Calculated properties

With DFT-PBEsol, we obtain for Ti₃P(131) [Cmcm] a work function of 3.71 eV.